DFT results

Cu20Zn3Be7O40 (space group I-4m2, #119); r2SCAN; G-modulus 94 GPa; modulus of elasticity 243 GPa
CuSi3 (space group Cmcm); r2SCAN; ΔEf 0.02 eV/atom
Co3Ga2 (space group P4/mmm, #123); r2SCAN+rVV10; calculated density 9.15 g/cm³; energy relative to the most stable decomposition products 20 meV/atom; cohesive energy (E_coh) 4.36 eV/atom; N(EF) 0.51 per eV per atom
NiSnSb2S6 (space group P-3m1, #164); r2SCAN+rVV10; net magnetization 0.00 μ_B/atom
AsTeSe2 (space group P1); HSE06; computed band gap 1.21 eV
BaSn2AsN (space group C2/c, #15); r2SCAN; volume per atom 27.7 Å³ per atom
(100)-oriented Li2Mn2GeO5 surface (space group Cmc21, #36); r2SCAN; surface formation energy 1.38 J m-2
(11-1)-oriented Sr2Fe3RuSi4 surface (space group P1, #1); r2SCAN; surface formation energy 1.20 J m-2
AgSbS2 (space group P21/c); r2SCAN; calculated density 5.20 g/cm³; energy relative to the most stable decomposition products 21 meV/atom; cohesive energy (E_coh) 3.07 eV/atom; vs lab value: AgSbS2 (miargyrite, C2/c): density 5.25 g/cm³ (specific gravity of mineral)
ordered Cs0.8Rb0.2Au (space group P4/mmm, #123); r2SCAN; volume per atom 38.0 Å³ per atom
Sr2Y2Se5 (space group Pnnm); r2SCAN+rVV10; ΔEf -2.29 eV/atom
Fe5GaAl4 (space group P4/mmm); r2SCAN; net magnetization 0.00 μ_B/atom